DFT results

When the (01-12) surface plane of CoSnB<sub>2</sub>O<sub>6</sub> [R-3, No. 148] (a half-occupied layer of O termination above a half-occupied layer of B<sub>2</sub>O<sub>2</sub>, a half-occupied layer of O and CoSn, from the bulk band edges) is calculated with r2SCAN+U, the CBM depth below vacuum is 4.2 eV.
When the (100) surface plane of ordered BaHf<sub>0.125</sub>Ti<sub>0.875</sub>O<sub>3</sub> [I4mm, No. 107] (HfTi<sub>7</sub>O<sub>16</sub> termination above Ba<sub>8</sub>O<sub>8</sub>, from the bulk band edges) is calculated with r2SCAN, the CBM depth below vacuum is 4.4 eV.